Simulation summary

Task: estimate the PET-OMat-S (machine-learned potential) result for Pb5ZnS2Te4 (space group Cm, no. 8).
Answer: lowest zone-centre optic mode frequency (negative when imaginary) 17.41 cm-1

Q: What does MACE-MPA-0 (machine-learned potential) give for Ba2BiPO6 (space group Fm-3m, no. 225)?
A: The lowest zone-centre optic mode frequency (negative when imaginary) is 62.93 cm-1.

Q: What does PET-OMat-S (machine-learned potential) give for BaCoCu2 (space group R-3m, no. 166)?
A: The lowest zone-centre optic mode frequency (negative when imaginary) is 40.65 cm-1.

Task: estimate the MACE-MPA-0 (machine-learned potential) result for Pb2SnNb3O9 (space group Cmmm).
Answer: lowest zone-centre optic mode frequency (negative when imaginary) -33.32 cm-1

Task: estimate the PET-MAD-S 1.6 (machine-learned potential) result for Ir4Mg3Si (space group I4/mmm, no. 139).
Answer: lowest zone-centre optic mode frequency (negative when imaginary) 97.51 cm-1

Task: estimate the r2SCAN result for InGa3Al2N6 (space group C222, no. 21) (biaxial ε∥ = -1%, (001) plane).
Answer: lowest zone-centre optic mode frequency (negative when imaginary) 151.7 cm-1, mean electronic dielectric constant ε∞ 5.265 and mean long-wavelength refractive index 2.295

Task: estimate the PBEsol result for KCd2InS4 (space group I-42m).
Answer: lowest zone-centre optic mode frequency (negative when imaginary) 55.65 cm-1

Q: What does vdW-DF3-opt2 give for Ba2SrCl6 (space group P-62m, no. 189)?
A: The lowest zone-centre optic mode frequency (negative when imaginary) is 58.87 cm-1.